{"formula": "Al3Sc", "sg": "Pm-3m", "case": "Ge migration by the vacancy mechanism, on Al's site, paired with a vacancy of Al", "xc": "PBEsol on r2SCAN geometries", "remark": "not checked against measurements; activation energies built on it missed their lab check", "3D migration barrier [eV]": 1.14, "highest saddle-point energy for solute jumps, relative to the most stable solute–vacancy pair [eV]": 0.94}
{"formula": "zinc-blende gallium monoarsenide", "sg": "F-43m, cubic", "case": "migration of the Sn_Ga–Vac_Ga pair, path: the lowest for long-range travel, charge -2", "xc": "HSE06", "activation energy for migration [eV]": 2.17}
{"formula": "Nb4N3", "sg": "I4/mmm, tetragonal", "case": "Nb vacancy diffusion, matrix self-diffusion", "xc": "PBEsol on r2SCAN geometries", "remark": "not checked against measurements; activation energies built on it missed their lab check", "in-plane migration barrier, (001) plane [eV]": 3.15, "upper-bound activation energy for migration in three dimensions [eV]": 4.35}
{"formula": "diffusion of the Al vacancy in bulk NiAl", "xc": "RPBE+D4", "remark": "the same calculation in r2SCAN missed its lab check", "diffusion barrier [eV]": 2.01}
{"formula": "theta-tantalum(III) nitride", "sg": "P-6m2, hexagonal", "case": "migration of the Mg_Ta–Vac_Ta pair, path: the lowest for long-range travel within one plane", "xc": "PBEsol", "remark": "not checked against measurements", "activation energy for migration [eV]": 3.12, "migration volume ΔVm = ∂Em/∂P [Å³]": 0.1, "rate of change of the diffusion barrier with equibiaxial tensile strain in the (001) plane [meV/%]": -39, "smallest signed change in migration barrier per unit tensile strain over all orientations, uniaxial stress along [100] [meV/%]": -47, "maximum strain derivative of the migration barrier over orientations, uniaxial stress along [100] (tensile strain positive) [meV/%]": 44}
{"formula": "m-hafnium(IV) oxide", "case": "Sn hopping between interstitial positions, path: the lowest for long-range travel along one line, charge 0", "xc": "r2SCAN", "remark": "not checked against measurements", "activation energy for migration [eV]": 2.14, "migration volume ΔVm = ∂Em/∂P [Å³]": 8.1, "rate of change of the diffusion barrier with equibiaxial tensile strain in the (001) plane [meV/%]": -165, "strain sensitivity of the diffusion (migration) barrier, ∂Em/∂ε, uniaxial stress along [100], tension positive [meV/%]": -50}
{"formula": "Al vacancy on Al-terminated D023 Al3Zr(001)", "case": "ideal surface with the energetically preferred termination", "xc": "PBEsol", "remark": "the same calculation in r2SCAN missed its lab check on pure metals' adatoms; this ideal face wouldn't be stable in equilibrium", "hopping barrier [eV]": 0.41, "Q (E_f + Em) for the stoichiometric crystal at 300 °C [eV]": 0.85}
{"formula": "WC (tungsten monocarbide)", "sg": "P-6m2, hexagonal", "case": "Ru hopping between interstitial positions", "xc": "HSE06 on r2SCAN geometries", "remark": "not checked against measurements; a hybrid on so coarse a k-mesh is unreliable in a metal", "in-plane migration barrier, (001) plane [eV]": 1.16}
{"formula": "theta-aluminum(III) oxide", "case": "Li hopping between interstitial positions, path: the lowest for long-range travel along one line, charge +1", "xc": "PBEsol", "remark": "not checked against measurements", "activation energy for migration [eV]": 0.36, "migration volume ΔVm = ∂Em/∂P [Å³]": 0.8, "rate of change of the diffusion barrier with equibiaxial tensile strain in the (001) plane [meV/%]": -29, "strain sensitivity of the diffusion (migration) barrier, ∂Em/∂ε, uniaxial stress along [100], tension positive [meV/%]": -19}
{"formula": "MoC", "sg": "P-6m2", "case": "Ru migration by the vacancy mechanism, on Mo's site, paired with a vacancy of Mo", "xc": "PBEsol on r2SCAN geometries", "remark": "not checked against measurements; activation energies built on it missed their lab check", "energy barrier for migration parallel to [001] [eV]": 3.49, "upper-bound activation energy for migration in three dimensions [eV]": 3.88, "highest saddle-point energy for solute jumps, relative to the most stable solute–vacancy pair [eV]": 2.27}
{"formula": "Al3Ni5", "sg": "Cmmm, orthorhombic", "case": "Ni vacancy defect (VNi), cell chosen so that a < b", "xc": "PBEsol", "remark": "the same calculation in r2SCAN missed its lab check on diffusion in compounds", "c-axis migration barrier [eV]": 1.92, "activation energy for diffusion along c (formation + migration), stoichiometric crystal at 300 °C [eV]": 2.93}
{"formula": "C", "sg": "Fd-3m", "case": "Ga migration by the vacancy mechanism, path: the lowest for long-range travel, on C's site, paired with a vacancy of C, charge -2", "xc": "HSE06", "remark": "depends on the cell's size", "activation energy for migration [eV]": 8.59}
{"formula": "Si adatom on the Si-terminated (110) surface of C49 TiSi2", "case": "lowest-energy surface reconstruction found within the (1×1) cell", "xc": "RPBE", "remark": "the same calculation in r2SCAN missed its lab check on pure metals' adatoms; its lowest form is 2 × Si vacancy plus 3 × Si adatom; a lower path may exist; a lower form of the defect may exist; may not be converged with the cell's size; uses lower magnetic states in which it wasn't relaxed; another, rearranged cut of this plane is lower; this form of the face wouldn't be stable in equilibrium", "migration barrier across [001] [eV]": 1.82, "hopping barrier across [001] measured from the deepest metastable state on the hop path [eV]": 1.65, "saddle-point energy Esp for jumps transverse to [001], measured from the unreconstructed defect [eV]": 1.54}
{"formula": "Mo2C (molybdenum hemicarbide)", "sg": "Pbcn, orthorhombic", "case": "vacancy-mediated migration of Ni, replacing molybdenum, paired with a molybdenum vacancy, with a < c < b", "xc": "optB86b-vdW on r2SCAN geometries", "remark": "not checked against measurements; a lower path may be missing; activation energies built on it missed their lab check", "energy barrier for migration parallel to [001] [eV]": 2.68, "upper-bound migration barrier for diffusion in the (010) plane [eV]": 2.81, "upper-bound activation energy for migration in three dimensions [eV]": 2.92, "highest saddle-point energy for solute jumps, relative to the most stable solute–vacancy pair [eV]": 1.55}
{"formula": "alpha-germanium", "case": "Cl hopping between interstitial positions, path: the lowest for long-range travel, charge +1", "xc": "DD-r2SCAN", "activation energy for migration [eV]": 1.72}
{"formula": "diffusion of the Si vacancy along the (103)[010] symmetric tilt grain boundary in C11b WSi2", "xc": "RPBE", "remark": "not checked against measurements", "barrier height for diffusive migration along [010] [eV]": 1.08, "barrier height for diffusive migration along [-301] [eV]": 1.51, "lowest activation energy for migration along the boundary minus that in the bulk [eV]": 0.46, "migration barrier in the easiest direction minus the bulk's, plus the segregation energy [eV]": -0.98}
{"formula": "Ru adatom on the Al-terminated RuAl(100) surface (CsCl structure)", "case": "ideal surface with the energetically preferred termination", "xc": "RPBE", "remark": "the same calculation in r2SCAN missed its lab check on pure metals' adatoms; uses lower magnetic states in which it wasn't relaxed", "hopping barrier [eV]": 1.41, "Q (E_f + Em) for the stoichiometric crystal at 300 °C [eV]": 2.78}
{"formula": "HfZrO4 (hafnium zirconate)", "sg": "Pc, monoclinic", "case": "Cu hopping between interstitial positions, an ordered alloy, path: the lowest for long-range travel along one line, charge +2", "xc": "HSE06", "remark": "not checked against measurements", "activation energy for migration [eV]": 2.06}
{"formula": "ZrSi (zirconium monosilicide)", "sg": "Cmcm, orthorhombic", "case": "Si interstitial (Si_i)", "xc": "r2SCAN", "remark": "this method missed its lab check on diffusion in compounds; a lower path may exist", "migration barrier along b [eV]": 2.68, "activation energy for diffusion along b (formation + migration), stoichiometric crystal at 300 °C [eV]": 7.36}
{"formula": "adatom of aluminum on the Al-terminated (110) facet of the C2/m phase of CuAl", "case": "ideal bulk cut, most stable termination, unit cell with β = 125°", "xc": "RPBE", "remark": "the same calculation in r2SCAN missed its lab check on pure metals' adatoms; this ideal face wouldn't be stable in equilibrium; the path runs obliquely to this direction", "Em∥, migration barrier in the [1-10] direction [eV]": 0.47, "migration barrier across [1-10] [eV]": 0.47}
{"formula": "zinc-blende SiGe", "sg": "F-43m, cubic", "case": "Au hopping between interstitial positions, an ordered alloy, path: the lowest for long-range travel, charge -1", "xc": "r2SCAN", "remark": "not checked against measurements", "activation energy for migration [eV]": 0.66}
{"formula": "Ti2N (dititanium nitride)", "sg": "P42/mnm, tetragonal", "case": "vacancy-mediated migration of Pt, substituting for Ti, as a complex with a vacant Ti site", "xc": "optB86b-vdW on r2SCAN geometries", "remark": "not checked against measurements; activation energies built on it missed their lab check", "in-plane migration barrier, (001) plane [eV]": 2.14, "upper-bound activation energy for migration in three dimensions [eV]": 2.21, "highest saddle-point energy for solute jumps, relative to the most stable solute–vacancy pair [eV]": 1.00}
{"formula": "Lu vacancy on Al/Lu-terminated C15 Al2Lu(110)", "case": "ideal surface with the energetically preferred termination", "xc": "PBEsol", "remark": "the same calculation in r2SCAN missed its lab check on pure metals' adatoms; this ideal face wouldn't be stable in equilibrium", "Em∥, migration barrier in the [-110] direction [eV]": 0.95, "diffusion activation energy parallel to [-110], including the defect formation energy, for the stoichiometric crystal at 300 °C [eV]": 1.49}
{"formula": "TiRu", "sg": "Pm-3m, cubic", "case": "vacancy-mediated migration of Cu, substituting for Ti, as a complex with a vacant Ti site", "xc": "RPBE on r2SCAN geometries", "remark": "not checked against measurements; an upper bound; activation energies built on it missed their lab check", "3D migration barrier [eV]": 2.47, "highest saddle-point energy for solute jumps, relative to the most stable solute–vacancy pair [eV]": 1.88}